DFT results

Ti₂N (P4₂/mnm), zinc diffusion via vacancies, substitutional on the Ti site, paired with V_Ti by optB86b-vdW on r²SCAN geometries (remark: not checked against measurements) → solute–vacancy binding energy (positive = attractive) 0.27 eV
ScAl (Pm-3m), titanium diffusion via vacancies, substitutional on the Al site, paired with V_Al by r2SCAN meta-GGA (remark: not checked against measurements) → solute–vacancy binding energy (positive = attractive) -0.08 eV
Ti₂AlC (P6₃/mmc), gallium diffusion via vacancies, substitutional on the Al site, paired with V_Al by optB86b-vdW on r²SCAN geometries (remark: not checked against measurements) → solute–vacancy binding energy (positive = attractive) 0.06 eV
V₂AlC (P6₃/mmc), hafnium diffusion via vacancies, substitutional on the Al site, paired with V_Al by RPBE on r²SCAN geometries (remark: not checked against measurements) → solute–vacancy binding energy (positive = attractive) 0.02 eV
PtAl₂ (Fm-3m), germanium diffusion via vacancies, substitutional on the Al site, paired with V_Al by optB86b-vdW on r²SCAN geometries (remark: not checked against measurements) → solute–vacancy binding energy (positive = attractive) 0.16 eV
Ti₂CN (I4₁/amd), calcium diffusion via vacancies, ordered alloy, substitutional on the Ti site, paired with a Ti vacancy by r2SCAN meta-GGA (remark: not checked against measurements) → solute–vacancy binding energy (positive = attractive) 0.01 eV
TiTaN₂ (I4₁/amd), bismuth diffusion via vacancies, ordered alloy, substitutional on the N site, paired with a N vacancy by optB86b-vdW on r²SCAN geometries (remark: not checked against measurements) → solute–vacancy binding energy (positive = attractive) 1.04 eV
TiN (Fm-3m), hafnium diffusion via vacancies, substitutional on the Ti site, paired with V_Ti by PBEsol on r²SCAN geometries (remark: not checked against measurements) → solute–vacancy binding energy (positive = attractive) 0.15 eV